At the r2SCAN level, Ca5La in P-62m, #189 shows a mean Bader effective charge Q_B of Ca of 0.66 e and a mean Bader effective charge Q_B of La of -3.13 e.